Computed values

r2SCAN+U predicts that CuO4W (space group P-1) has a formation energy per atom of -1.70 eV per atom.